DFT results

| Formula | Space group | Theory | Result |
|---|---|---|---|
| FeIn(AsO4)2 | I-4m2 | r2SCAN+U | Fe 3d PDOS per atom integrated over occupied states 5.6; band center ε_3d − E_VBM of occupied Fe states -5.77 eV; In 5s PDOS per atom integrated over occupied states 0.5; band center ε_5s − E_VBM of occupied In states -5.46 eV; In 5p PDOS per atom integrated over occupied states 0.7; band center ε_5p − E_VBM of occupied In states -3.80 eV |
| NbMoS4 | Pm | r2SCAN+rVV10 | Nb 4d PDOS per atom integrated over occupied states 4.0; Mo 4d PDOS per atom integrated over occupied states 5.1; band center ε_4d − E_VBM of occupied Mo states -2.87 eV; S 3p PDOS per atom integrated over occupied states 4.3; band center ε_3p − E_VBM of occupied S states -3.03 eV |
| V4CTe5 | C2/m | r2SCAN+rVV10 | V 3d PDOS per atom integrated over occupied states 3.9; mean energy of the filled vanadium 3d states measured from the Fermi level -2.22 eV; C 2p PDOS per atom integrated over occupied states 3.4; mean energy of the filled carbon 2p states measured from the Fermi level -4.25 eV; Te 5s PDOS per atom integrated over occupied states 1.8; mean energy of the filled tellurium 5s states measured from the Fermi level -11.47 eV |
| VCo6Ga | P4/mmm | r²SCAN | Ga 4p PDOS per atom integrated over occupied states 2.7; mean energy of the filled gallium 4p states measured from the Fermi level -4.53 eV |